Simulation summary

DD-RSH-CAM run on rhombohedral Sb2Te3 (#166), I incorporated on the Te sublattice, at the 6c position, 3 × Sb at ⟨d⟩ = 3.00 Å finished: minimum I–Sb interatomic distance in charge state +1 = 3.23 Å, off-center displacement of I (charge state +1) = 0.04 Å